Computed values

1. Ti₂MoSi₂ (space group P4/mbm, #127): r²SCAN crystal density 5.582 g/cm3, mean distance to the closest neighbouring atom 2.470 Å, lattice constant a 6.513 Å, unit cell dimension c 3.476 Å, ⟨d⟩ from the Ti site to its 6 NNs 2.599 Å
2. Ta₄FeP (space group P4/mcc, #124), +2.4% biaxial strain in the (001) plane: PBEsol+DMFT calculated band gap 0.0 eV